| formula | space group | functional | result |
|---|---|---|---|
| Mg5ZnIn8 | I-4 | DFT-r2SCAN | volume-specific absorption cross-section σ$_{abs}$/V of a small sphere in H₂O (400–700 nm) 5.9 μm²/μm³; volume-specific absorption cross-section σ$_{abs}$/V of a small sphere in H₂O (700–1350 nm) 1.6 μm²/μm³ |
| MnPtIrO$_6$ | P$\bar{3}$1c | r²SCAN+U | average volume per atom 11.1 Å³/atom |
| ZrAu$_3$Zn | C2/m | DFT-r2SCAN | Fermi-level DOS projected onto Zr 4d orbitals (per eV per Zr atom) 0.56; Fermi-level DOS projected onto Au 5d orbitals (per eV per Au atom) 0.051; Fermi-level DOS projected onto Zn 3d orbitals (per eV per Zn atom) 0.006 |
| La6Au2In | Immm | DFT-r2SCAN | first-neighbor distance r(Au–Au) 2.93 angstrom; closest La–Au contact distance 2.98 angstrom; closest La–In contact distance 3.37 angstrom |
| GdIrIn | P$\bar{6}$2m | DFT-r2SCAN | total magnetic moment per atom 0.00 μB per atom |
| AuAsTe | Cm | r²SCAN+rVV10 | lightness in the CIE L*a*b* color space 80; CIELAB a* (+ red, − green) 3; CIE 1976 b* coordinate 1; C* (CIELAB color) 3 |
| Ca$_4$Cu$_2$Zn$_3$ | C2/m | DFT-r2SCAN | bulk modulus K 38 GPa |
| NiZnGa$_4$ | I4/mcm | DFT-r2SCAN | density of states at the Fermi level 0.32 per eV per atom |
| RbPdH2F8 | P-1 | DFT-r2SCAN | T$_{MFA}$ 25 K; Curie–Weiss temperature 25 K; spin-wave bandwidth 34 meV |
| La$_4$RuCu | C2/c | DFT-r2SCAN | density of states at the Fermi level 1.05 per eV per atom |
| C$_9$H$_8$O$_4$ | P$\bar{1}$ | r²SCAN+rVV10 | closest C–H contact distance 1.08 angstrom; closest C–O contact distance 1.20 angstrom |
| Sn5F12 | P21/c | DFT-HSE06 | theoretical VBM–CBM gap 4.60 eV |
| TiMnCu$_4$Al$_2$ | P4/mmm | DFT-r2SCAN | average net Bader charge per Ti atom 1.33 e; average net Bader charge per Mn atom 0.62 e; average net Bader charge per Cu atom -1.14 e; average net Bader charge per Al atom 1.30 e |
| V3Co5 | Cmmm | DFT-r2SCAN | resistivity × MFP, worst axis 18.2 ×10⁻¹⁶ Ω m²; degree of transport spin polarisation 26 % |
| YNi$_2$Sn | Pmma | DFT-r2SCAN | resistivity × MFP, worst axis 22.2 ×10⁻¹⁶ Ω m² |
| Ga$_4$TeSe$_3$ | P6$_3$mc | DFT-HSE06 | theoretical min. direct gap 1.44 eV; theoretical band-gap energy (incl. SOC) 1.19 eV; theoretical E$_g$^dir (with SOC) 1.19 eV |